At the r²SCAN+rVV10 level, a shorted capacitor of wurtzite Ga0.67Sc0.33N (0001) between Ta-ended TaN(111) electrodes (8 cation planes thick, ordered alloy with zigzag chains of the rarer cation, rock-salt TaN strained to fit the film, single domain, at the interface that the polarization points toward) (remark: not checked against measurements; the electrode is strained by up to 6.5%; an interface reacted; the film reconstructed here) shows an areal density of contacts from the film's Sc to the electrode's Ta of 10.6 per nm², a shortest length of contacts from the film's Sc to the electrode's Ta of 3.04 Å and a mean length of contacts from the film's Sc to the electrode's Ta of 3.14 Å.